First-principles data

We ran transition-state theory on HSE06-D3(BJ)//r²SCAN+rVV10 on the etch step (*O)3SiF + HF(g) → (*O)2SiF2 + *OH (HF breaking the Si-O back bond, with a neighbouring group of the surface as the proton's relay) on α-quartz SiO2(10-10) with 7.6 vicinal silanols per nm² (1.31 nm² cell) (remark: r2SCAN+rVV10 missed its lab check on barriers) and found that its common logarithm of the rate in s⁻¹ per empty site for crossing the barrier from the gas at 1 Torr and 250 °C is -10.6, its common logarithm of the rate in s⁻¹ per empty site for crossing the barrier from the gas at 1 Torr and 600 °C is -5.6, its common logarithm of the rate coefficient in s⁻¹ for crossing the barrier from the adsorbed state at 25 °C is -19.9, its common logarithm of the rate coefficient in s⁻¹ for crossing the barrier from the adsorbed state at 250 °C is -6.2 and its common logarithm of the rate coefficient in s⁻¹ for crossing the barrier from the adsorbed state at 600 °C is 1.0. When the etch step (*Ge)2(*GeH)Ge(OH) + HCl(g) → (*Ge)(*GeH)GeCl(OH) + *GeH (HCl breaking the Ge-Ge back bond) on (OH + H)/Ge(100)-(2×1) (one pair on each dimer, every OH on the same side of the row) (at the Ge that starts bonded to O at 1.80, Ge at 2.44, Ge at 2.45 and Ge at 2.52 Å, whose 2.45 Å bond breaks, 1.28 nm² cell) is calculated with transition-state theory on HSE06-D3(BJ)//r²SCAN+rVV10 (remark: r2SCAN+rVV10 missed its lab check on barriers; a higher saddle may lie on the way; a lower path may exist; the saddle covers only a later part of the step), the common logarithm of the rate in s⁻¹ per empty site for crossing the barrier from the gas at 1 Torr and 25 °C is -23.7, the common logarithm of the rate in s⁻¹ per empty site for crossing the barrier from the gas at 1 Torr and 250 °C is -12.3 and the common logarithm of the rate in s⁻¹ per empty site for crossing the barrier from the gas at 1 Torr and 600 °C is -6.1. We ran transition-state theory on rev-vdW-DF2//r²SCAN+rVV10 on the etch step (*N)SiF3 + CH3F(g) → *N(CH3) + SiF4(g) (CH3F breaking the last Si-N back bond; once the site has reacted with 2 HF) on (0001) face of beta-Si3N4 bearing 6.0 fluorine atoms and 6.0 NH groups per square nanometer (1.50 nm² cell) (remark: r2SCAN+rVV10 missed its lab check on barriers) and found that its common logarithm of the rate in s⁻¹ per empty site for crossing the barrier from the gas at 1 Torr and 25 °C is -42.3, its common logarithm of the rate in s⁻¹ per empty site for crossing the barrier from the gas at 1 Torr and 250 °C is -23.6, its common logarithm of the rate in s⁻¹ per empty site for crossing the barrier from the gas at 1 Torr and 600 °C is -13.4, its common logarithm of the rate coefficient in s⁻¹ for crossing the barrier from the adsorbed state at 25 °C is -37.9, its common logarithm of the rate coefficient in s⁻¹ for crossing the barrier from the adsorbed state at 250 °C is -16.9 and its common logarithm of the rate coefficient in s⁻¹ for crossing the barrier from the adsorbed state at 600 °C is -5.7.